Simulation summary

r2SCAN+rVV10 predicts that polar orthorhombic (Pca21) ZrO2 with Ca on 3.12% of the cation sites and compensating vacancies on 1.56% of the O sites (clamped to the polar phase's (111) plane at -3% biaxial strain, in its own lowest orientation, one quasi-random Zr31CaO63 cell) has a mean Bader charge of Ca of 1.57 e, a mean Bader charge of Zr of 2.68 e and a mean Bader charge of O of -1.34 e.